PBEsol gives monoclinic Mg2Cd2SeTe3 [Pm] a Debye temperature derived from elastic moduli of 172.8 K.
r2SCAN gives orthorhombic LaPtNi3Pd [Imma] a Debye temperature derived from elastic moduli of 320.5 K.
PBEsol predicts that In2SbSe [C2/m] has a Debye temperature derived from elastic moduli of 226.9 K.
SevenNet-l3i5 (machine-learned potential) predicts that K2HfH4F2 [Amm2] has a Debye temperature derived from elastic moduli of 284.1 K.